First-principles data

formula & space group & system & functional & remark & result \\
\hline
AlTiN$_2$ & I4$_1$/amd, #141 & diffusion of interstitial Cd, an ordered alloy & RPBE on r2SCAN geometries & not checked against measurements; a lower, disordered structure isn't counted & migration energy along [100] 1.83 eV; E$_m$ (3D) 2.40 eV; solution energy at the highest saddle point, relative to bulk Cd 13.52 eV \\
the aqueous cleavage of the Si-C bond of Si(OH)3-CH3 (a cluster model of a low-k organosilicate) by acid hydrolysis with H3O⁺ & - & 4 further explicit waters, etchant at 1 mol/L, dissociative path & ωB97M-V/SMD//B3LYP-D4 & this method missed its lab check; no saddle was found, so a constrained structure stands in for it; probably too high, as the hydronium must stay beside the bond & electronic energy of the third transition state relative to the separated reactants (Si-O forms and 2 H transfers) 98.3 kJ/mol \\